Simulation summary

compound & symmetry & functional & enthalpy of mixing ΔH$_{mix}$ from the P21/c end members HfO$_2$ and ZrO$_2$ [meV atom⁻¹] \\
\hline
monoclinic HfZrO$_4$ & No. 7 & MACE-MPA-0 (machine-learned potential) & 1.570 \\